We ran ωB97M-V/C-PCM//B3LYP-D4 on F⁻-mediated splitting of Si(OH)3-OSi(OH)3 (SiO2 model cluster) at its Si–O bond under aqueous conditions (2 extra explicit H2O, [etchant] = 1 M, associative pathway) (remark: this method missed its lab check; the change with temperature is unreliable) and found that its log10 of the Eyring rate constant per bond (s⁻¹) at 80 °C and 1 M etchant is 4.5.
When the aqueous cleavage of the Si-N bond of Si(NH2)3-NHSiH3 (a cluster model of silicon nitride) by F⁻ with NH4⁺ (3 further explicit waters, etchant at 1 mol/L, its parts already together, associative path) is calculated with PBE0-D3(BJ)/SMD//B3LYP-D4 (remark: this method missed its lab check; the change with temperature is unreliable; probably overstates the barrier, as another protonated group would leave first; ωB97M-V's Si-N barriers are far below those from measured etch rates), the log₁₀(k_TST/s⁻¹) per bond (80 °C, [preassociated etchant] = 1 M) is 3.5.
We ran r²SCAN-D4/SMD//B3LYP-D4 on the aqueous cleavage of the Ga-O bond of Ga(OH)2(H2O)-OIn(OH)2(H2O) (a cluster model of an oxide of In, Ga, Zn or Sn, such as IGZO or ITO) by oxalic acid (3 further explicit waters, etchant at 1 mol/L, a path on which the metal first binds the new group) (remark: this method missed its lab check; the change with temperature is unreliable; the metal has fewer neighbors than in many solids, so may react far more easily than its film; the metal may hold too few waters; ωB97M-V's barriers on metals are below measured ones; forms with a further bridge, which can be much lower, were left out) and found that its log10 of the Eyring rate constant per bond (s⁻¹) at 80 °C and 1 M etchant is 6.1.
We ran r²SCAN-D4/SMD//B3LYP-D4 on the aqueous oxidation of the Ge-Si bond of Ge(OSiH3)(SiH3)2-SiH3 (a cluster model of SiGe under its native oxide) by HO2⁻ (3 further explicit waters, etchant at 1 mol/L, multistep oxidation) (remark: this method missed its lab check; the change with temperature is unreliable; ωB97M-V's barriers for Ge and SiGe are far above those from measured etch rates) and found that its log10 of the Eyring rate constant per bond (s⁻¹) at 80 °C and 1 M etchant is 8.6.